compound & symmetry & system & method & remark & result \\
\hline
cobalt palladium nickel germanide Co$_2$PdNiGe$_8$ & C2, no. 5 & - & PET-OMat-S (machine-learned potential) & - & shear modulus (Hill average) 44.95 GPa; Young's modulus (Hill average) 119.5 GPa; highest zone-centre vibration of the computed cell 256.8 cm⁻¹; energy of mixing from Co3NiGe8 and Pd3NiGe8 in the C2 structure 13.69 meV/atom; Poisson's ratio (Hill average) 0.329; longitudinal speed of sound in a polycrystal 4.790 km/s \\
Ir-In-Al compound Ir$_3$InAl$_2$ & P4/mmm, no. 123 & (110) face, 8.4 Å thin film & MS1 & doubtful: it includes the strain energy of another functional's geometry & surface energy 2.16 J/m2 \\
Zr2TaMoC4 & R3m & (11-20) surface, 4.8 Å film & optB88-vdW & doubtful: it includes the strain energy of another functional's geometry & surface energy 3.33 J/m2 \\
Ca5ZnO6 & C2/m & - & rigid-ion Morse (force field) & - & volume 12.9 Å³/atom \\